crystal	space group	system	theory	remark	result
Si3H8 adsorbed on Si-terminated IrSi(011) (axes b < a < c) precovered with 2.5 CH2CHCH2 per nm²	-	surface cell area 1.57 nm²	rev-vdW-DF2	it may split as it lands	longest Si-H bond length within the adsorbate 1.50 Å; Si-Si bond length within the adsorbate 2.35 Å
amorphous InZnO_x (In/Zn = 1/3)	-	O atom (neighbours Zn at 1.90 Å (which has 4 O), Zn at 1.95 Å (4 O), Zn at 2.01 Å (4 O), In at 2.16 Å (5 O)), melt-quench model no. 7, without defects, 1 eV smearing, energy calibration from the experimental ZnO peak position	LAK with a full core hole on r2SCAN geometries	not checked against measurements; a learned potential made the glass	peak cross-section of the O K-edge absorption (1st of 2 peaks) 1.03 Mb; peak cross-section of the O K-edge absorption (2nd of 2 peaks) 0.48 Mb
wurtzite GaN	P63mc	Li on Ga's site next to Sn on Ga's site, charge 0, spin 1/2, about C1 symmetry, nucleus: Ga with 4 N at 1.94 to 1.95 Å, 3.51 Å from the atom with the most spin	r2SCAN on HSE06 geometries	the isotropic part lacks core polarization; in a test radical the isotropic part was over 25% off the all-electron value	isotropic ⁶⁹Ga hyperfine coupling a -14.0 MHz; axial ⁶⁹Ga hyperfine coupling b (A∥ = a + 2b) 0.52 MHz
amorphous GaZnO_x (Ga/Zn = 1/1)	-	O atom (neighbours Zn at 1.89 Å (which has 3 O), Zn at 1.91 Å (3 O), Zn at 1.95 Å (4 O), Zn at 2.13 Å (4 O); 2.73 Å from the defect) at an O vacancy (charge +2; the missing O was bonded to 1 Ga and 2 Zn; nearest metals Ga at 2.3 Å, Zn at 2.4 Å, Zn at 2.9 Å, Ga at 2.9 Å and Ga at 3.1 Å)	r2SCAN ΔSCF	not checked against measurements; a learned potential made the glass; without the cell's charged background, about 0.2 eV higher per unit of positive charge	core-level O 1s binding-energy shift (relative to its element's mean in the defect-free film) 0.10 eV
monoclinic HfO₂	-	S_{O}-Sc_{Hf} associate, charge +3, on the O site with 3 Hf at 2.04 to 2.14 Å, atom: O with 1 S at 1.64 Å, 2 Hf at 2.15 to 2.32 Å and 1 Sc at 2.39 Å, 1.6 Å from the defect	HSE06 ΔSCF on r2SCAN geometries	such values missed their lab check	core-level O 1s binding-energy shift (relative to the same site in the perfect crystal) 2.58 eV; core-level O 1s binding-energy shift (relative to the mean over O's sites in the perfect crystal) 2.32 eV
TiSi₂(001) (Strukturbericht C54, clean surface)	-	C atom (in C3H9Si; bonded to 3 H and Si; one of 2 alike) of reacted SiMe3F (split into C3H9Si (on Si and Ti) and F (on Ti)), coverage 0.64 × 10¹⁴ cm⁻²	RPBE ΔSCF on r2SCAN+rVV10 geometries	not checked against measurements; the thin slab distorts; the surface is metastable, as it has a lower form; other products may be lower	core-level C 1s binding-energy shift (relative to C bonded to 3 H and Si in gaseous SiMe3F, after adding the adsorbate-free surface's work function) -1.99 eV
the reaction Co(acac)3* → Co(CH3C(O)CHC(CH2)O)(acac)2* + H* on Si-terminated CoSi2(111) precovered with 5.4 Cl per nm²	-	1.49 nm² cell, acac: acetylacetonate	RPBE//rev-vdW-DF2	the reactant is unbound in this method, so this means little	activation barrier from the adsorbed reactant 0.98 eV
cubic AuAl₂	No. 225	Sᵢ, ground-state site, S displaces host Au from its site, 4-fold Al coordination, ejected Au off the lattice, S from gaseous S₂	r²SCAN	not checked against measurements; the lowest interstitial has a host atom off its site, which may take a high barrier to reach; in the undisturbed crystal it would dissolve less, bind to vacancies more strongly and perhaps move faster	solution energy (without zero-point energy) 1.07 eV; solution energy (with zero-point energy) 1.08 eV
single nickel adatom on rhodium (111) subjected to 1.5% in-plane biaxial compression	-	-	RPBE	not checked against measurements; functionals disagree on its spin	hopping diffusion barrier in the easiest direction 0.143 eV
α-quartz SiO2(10-10) with 7.6 vicinal silanols per nm², after adsorbing 3.1 HF per nm²	-	reaction HF(g) → HF(surface, split or whole), 1.31 nm² surface cell	r2SCAN+rVV10	not checked against measurements	mean reaction energy (from zero up to this coverage) -0.86 eV; mean reaction energy (from 1.5 per nm² up to this coverage) -0.87 eV
BP (F-43m) at 3.12% C occupancy of the B site (1.3×10²¹ C atoms per cm³)	-	periodically doped with neutral impurities, r2SCAN cell parameters from before doping, excluding SOC	HSE06 on r2SCAN geometries	not checked against measurements	dopant scattering potential for electrons (rms matrix element times cell volume, between states 0.69 Å⁻¹ apart and 0.04 eV from the band edge) 54 eV Å³
In-Ga-Zn oxide (amorphous, 1:4:1 metal atomic ratio)	-	O atom (of a hydroxyl; neighbours Ga at 1.94 Å (which has 5 O), In at 2.09 Å (5 O); H at 0.987 Å; 0.99 Å from the defect) at interstitial H (charge +1; as a hydroxyl; nearest metals Ga at 2.4 Å, Ga at 2.6 Å, In at 2.6 Å, Ga at 2.8 Å and Ga at 2.9 Å), broadening of 1 eV, energy axis shifted so the ZnO peak matches experiment	r2SCAN with a full core hole	not checked against measurements; a learned potential made the glass; includes a lasting rearrangement of the glass	peak cross-section of the O K-edge absorption (1st of 3 peaks) 0.59 Mb; peak cross-section of the O K-edge absorption (2nd of 3 peaks) 1.27 Mb; peak cross-section of the O K-edge absorption (3rd of 3 peaks) 1.11 Mb
cubic OsAl	No. 221	K dissolved, chemical potentials bounded by the elemental phases or spontaneous vacancy formation, competing compounds not considered	PBEsol on r2SCAN geometries	the same calculation in r2SCAN missed its lab check	equilibrium activation energy of diffusion by Al vacancies, from its most stable site (Os-rich) 6.92 eV; equilibrium activation energy of diffusion by Al vacancies, from its most stable site (Al-rich) 9.04 eV
amorphous GaZnO_x (Ga/Zn = 2/1)	-	O atom (bonded to 2 Ga and 1 Zn; 3.07 Å from the defect) at interstitial H (charge +1; as a hydroxyl; nearest metals Ga at 2.5 Å, Ga at 2.6 Å, Ga at 2.7 Å, Zn at 2.9 Å and Ga at 2.9 Å)	r²SCAN	not checked against measurements; a learned potential made the glass; includes a lasting rearrangement of the glass; without the cell's charged background, about 0.2 eV higher per unit of positive charge; with the core hole its sign may differ	initial-state O 1s binding-energy shift (relative to its element's mean in the defect-free film) -0.24 eV; initial-state O 1s binding-energy shift (relative to the same atom without the defect) -0.17 eV
ordered Hf₀.₅Zr₀.₅O₂	No. 7	Y_{Zr}-Va_{O} associate, at an O site coordinated by 1 Hf and 2 Zr (mean distance 2.11 Å), magnetic moment 1 μB in charge state +2 and 0 μB in charge state +1	HISS + one-dimensional multiphonon theory with HSE06 coupling	the host also self-traps holes; from an extrapolated curve; such values missed their lab check badly, and real capture can be far faster	direct multiphonon capture cross-section at 300 K (hole capture at charge +1) 1.5e-16 cm²
rutile SnO₂	-	Sb_{Sn}-Zn_{Sn} associate, global-minimum configuration found for each charge state	HSE06	not checked against measurements	lowest principal value of the elastic dipole (positive if it expands the crystal) (charge -1, Fermi level at the valence band top) -3.3 eV; middle principal value of the elastic dipole (positive if it expands the crystal) (charge -1, Fermi level at the valence band top) -1.3 eV; highest principal value of the elastic dipole (positive if it expands the crystal) (charge -1, Fermi level at the valence band top) -1.3 eV